First-principles data

A (001) slab of m-ZrO$_{2}$ (5.2 Å film) was studied in PBEsol, where its conduction band minimum below the vacuum level equals 3.17 eV. When ZrO2 (phase not stated) is measured, the electron affinity is 2.5 eV.